First-principles data

With DFT (LDA), we obtain for Sn2Ge2SSe3 (Pm) (remark: doubtful) an effective mass of electrons of 0.22 mₑ.
With PBE+D3(BJ), we obtain for In4Ga4S3Se5 (P3m1) (+6.75% shear strain between [1-100] and [0001]) (remark: doubtful: the cell's symmetry or starting geometry may have kept it from a lower structure) an effective mass of electrons of 0.12 mₑ.